According to transition-state theory on rev-vdW-DF2//r²SCAN+rVV10 (no better than guessing on published processes), the initial uptake of MoCl5 with no inhibitor on bare Mo(110) versus methylated amorphous SiO2 (a model of SiOCH), with 2.8 Si-CH3 and 1.4 OH per nm² (precursor at 10 Pa) (remark: this method missed its lab check on sticking probabilities; first steps on ideal surfaces, not a film's selectivity; one patch of a glass that a learned potential made; the slab may have a lower form; this approach missed its lab check on selectivity; uptake on Mo(110) may be too high) has a log10 uptake rate on Mo(110) minus log10 uptake rate on SiOCH at 250 °C of 4.2, a log10 uptake rate on Mo(110) minus log10 uptake rate on SiOCH at 400 °C of 4.3 and a log10 uptake rate on Mo(110) minus log10 uptake rate on SiOCH at 550 °C of 4.4.